Calculated properties

formula, symmetry, theory, energy of formation [eV per atom]
YMgCuGa, F-43m, DFT (r2SCAN), -0.38
Pm6IO12, R-3, DFT (r2SCAN), -3.03
Cs3BiBr6, P42/m, r2SCAN+rVV10, -1.63
IrIn5, Pmma, DFT (r2SCAN), -0.18
PdAs4, P2_1/c, DFT (r2SCAN), -0.16
C10H14MnO12, C2/c, r2SCAN+U+rVV10, -0.73
CmPdCuSi2, I-4m2, DFT (r2SCAN), -0.73
CaCu2ZnGa, Imm2, DFT (r2SCAN), -0.22
SrZn3Sn3, R-3m, DFT (r2SCAN), -0.19
Sn2OBr2, C2/m, r2SCAN+rVV10, -1.05
CoAuSb6, C2/m, r2SCAN+rVV10, -0.02
NaLiPbF6, P-31c, DFT (r2SCAN), -2.58